Computed values

Crystal; Space group; Case; Functional; Remark; Result; measured
TaNb3; Fm-3m; (110) surface, 11.6 Å film; DFT-PBEsol; -; "average nearest-neighbor distance 2.770 angstrom; distance between the top and bottom atomic planes of the slab 9.086 angstrom; shortest interatomic distance d_min 2.747 angstrom"; -
NbC; -; (001)-oriented film, ~9 Å thick, outermost Nb replaced by Zr; DFT-PBE; -; "average nearest-neighbor distance 2.230 angstrom; vertical height h between the lowest and highest atoms 6.859 angstrom; substituent–host nearest-neighbor distance in the film 2.223 angstrom"; -
ordered Cd₀.₂Zn₀.₈S₀.₈Se₀.₂; R3m, rhombohedral; -; PET-OMAD-S (machine-learned potential); -; "polycrystalline shear modulus in the Voigt-Reuss-Hill approximation 28.46 GPa; E_VRH 74.98 GPa; elastic constant C11 105.5 GPa; elastic constant C12 52.19 GPa; elastic constant C13 41.53 GPa; elastic constant C33 135.1 GPa"; -
ordered Si₀.₅Ge₂.₅N₄; I-4, tetragonal; neutral vacancy on the germanium sublattice (site 2 of 2), 28-atom supercell, referenced to the pure elements; DFT-PBE; -; ΔE_f 7.74 eV; -
Fe3Al; -; (110) film, about 8 Å thick; DFT-PBE; -; net magnetic moment μ 1.68 Bohr magnetons per atom; -
Sn₃Ge₄Si₅; P3m1, trigonal; gallium replacing germanium (site 4 of 4), 1 out of 12; DFT (LDA); doubtful; mean distance between the dopant and its 4 nearest neighbours 2.430 angstrom; -
LaTaO₄(010) surface; Cmc2₁, orthorhombic; d_slab = 22.5 Å; DFT-PBE; -; E_surf 0.67 J m-2; -
α-quartz SiO₂(0001) surface; P3₂21, trigonal; d_slab = 12.7 Å; PET-OMat-S (machine-learned potential); -; E_surf 2.23 J m-2; SiO2 (quartz, P3121): mean surface energy 0.78 J/m² (powder)